[r²SCAN] Sc6RuPt5 (No. 65): plasma frequency = 5.88 eV, rms Fermi velocity = 6.60 ×10⁵ m/s, resistivity times mean free path = 9.88 ×10⁻¹⁶ Ω m², lowest plasma frequency = 5.22 eV, highest plasma frequency = 6.22 eV, resistivity times mean free path along best axis = 8.94 ×10⁻¹⁶ Ω m²
[r²SCAN] SrLaMg6 (No. 38): plasma frequency = 3.19 eV, rms Fermi velocity = 3.47 ×10⁵ m/s, resistivity times mean free path = 18.3 ×10⁻¹⁶ Ω m², lowest plasma frequency = 3.08 eV, highest plasma frequency = 3.30 eV, resistivity times mean free path along best axis = 17.1 ×10⁻¹⁶ Ω m²
[r²SCAN] Zr6CuAl2 (P-62m): plasma frequency = 3.89 eV, rms Fermi velocity = 3.54 ×10⁵ m/s, resistivity times mean free path = 12.1 ×10⁻¹⁶ Ω m², lowest plasma frequency = 2.40 eV, highest plasma frequency = 5.83 eV, resistivity times mean free path along best axis = 5.83 ×10⁻¹⁶ Ω m²
[r²SCAN] Y2IrGe2 (P4/mbm): plasma frequency = 3.25 eV, rms Fermi velocity = 4.18 ×10⁵ m/s, resistivity times mean free path = 20.2 ×10⁻¹⁶ Ω m², lowest plasma frequency = 3.16 eV, highest plasma frequency = 3.41 eV, resistivity times mean free path along best axis = 17.7 ×10⁻¹⁶ Ω m²